Calculated properties

Within SCAN+rVV10, Mg2LaAg2 [I4/mmm] is found to have a near-Fermi-level density of states (DOS, window half-width ≈ 0.2 eV) of 0.640 states/eV per atom.
SnSiO4 [I-4] (+1.5% biaxial strain in the (001) plane) was studied in GGA-PBEsol (remark: without LO-TO splitting), where its ω_max(Γ) equals 940 1/cm.